First-principles data

| Crystal | Case | Functional | C_Q(⁶⁷Zn) [MHz] | Site spin magnetisation (Voronoi-cell integration) [electrons] |
|---|---|---|---|---|
| wurtzite ZnO | vanadium on the Zn site, charge +2, spin 1/2, about Cs symmetry, nucleus: Zn with 4 O at 1.93 to 2.11 Å, 3.27 Å from the atom with the most spin, mean of 2 alike | DD-PBE0 on HSE06 geometries | 26.0 | 0.002 |